Within r²SCAN ΔSCF on r²SCAN+rVV10 geometries, a surface Zr atom (bonded to 6 O and H; 0.8 Å below the adsorbate-free surface's top heavy atom; one of 2 alike) beside reacted trisilylamine (split into SiH3 (on O) and H6NSi2 (on Zr)) on clean (-111) face of ZrO2 in the monoclinic phase (adsorbate coverage of 0.75 per nm²) (remark: its lab check passed, but had no case like this; its calibration, in a metal, may not carry over; other products may be lower; less sure for a transition metal in a compound) is found to have a Zr 3d5/2 core-level binding energy (CLBE, from the surface's pre-adsorption vacuum level, aligned to one measured peak) of 186.59 eV.